Formula, Symmetry, System, Method, Result
Mo₂S₃Se, P-3m1, "neutral antisite sulfur on the selenium sublattice (S_Se), cell size N_atoms = 36", PBE+D3(BJ), mean outward displacement of first-shell atoms from the defect site -0.033 angstrom; maximum host-atom displacement 0.034 angstrom
TiAg intermetallic, P4/nmm, "(100)-oriented surface, film thickness 5.7 Å", LDA, calculated band gap 0.00 eV
VPBr, P6₃mc, "nanosheet, 1 ML", PBE+D3(BJ), cleavage energy 0.68 J/m²
Ba₂LaTaO₆ (barium lanthanum tantalum oxide), C2/m, -, HSE06+D3(BJ), calculated widest band gap in the vicinity of the Fermi level 5.130 eV; calculated ε(lowest unoccupied) − ε(highest occupied) 5.130 eV